formula	symmetry	theory	calculated band-gap energy [eV]
CoPt₂Ni₈	#12	PBEsol+DMFT	0.00